First-principles data

Calculations on an O interstitial in rhombohedral ordered Cd₀.₈Zn₀.₂O [R3m] with DFT (r2SCAN) yield a volume that one added O atom takes up of 10.7 Å³ and a change of the cell's net moment with one O atom added of 0.00 μB.
Calculations on orthorhombic Sn₅Pd₃La₂ [Ibam] with DFT (r2SCAN) yield a density of 8.38 g/cm³, an energy above competing phases of -6 meV/atom, a cohesive energy of 4.44 eV/atom and a states at Fermi level of 0.33 per eV per atom.
Calculations on monoclinic SnAu₂ZnTeS₃ [Cm] with r²SCAN+rVV10 yield a formation energy of -0.2 eV per atom.
Calculations on double perovskite AlSr₂SbO₆ (temperature: 1600) with PET-MAD yield a difference between the largest and the smallest expansion along the cell's axes, from 300 K to 1600 K, in dynamics under a universal potential of 0.0 10⁻⁶/K.
With hybrid DFT (HSE06), we obtain for orthorhombic calcium zirconate [Cmcm] a theoretical least direct gap of 5.21 eV.
Calculations on orthorhombic NaTaO3 [Pnma] with DFT (r2SCAN) yield an electronic permittivity by r2SCAN of 4.75.
With DFT (r2SCAN), we obtain for the (100) surface of BiSn7O16 [Immm] a work function of 6.2 eV.
Calculations on tetragonal gadolinium molybdate with hybrid DFT (HSE06) yield a theoretical band gap of 5.1 eV.
With DFT (r2SCAN), we obtain for tetragonal GaCdCuS₃ [I4̄2d] a magnetic moment of 0.0 μB per atom.
Calculations on orthorhombic Ni₃Gd₂ [Cmce] with DFT (r2SCAN) yield a magnetic moment of 2.9 μB per atom.
Calculations on monoclinic Mo₄Sm₂SrO₁₆ [C2/c] with hybrid DFT (HSE06) (remark: 4f levels left out) yield a theoretical least direct gap of 4.92 eV and a theoretical band gap with spin-orbit coupling of 4.92 eV.
With r²SCAN+rVV10, we obtain for a (201)-oriented surface of monoclinic Cu₂YTe₃ [C2/m] a work function of 5.2 eV.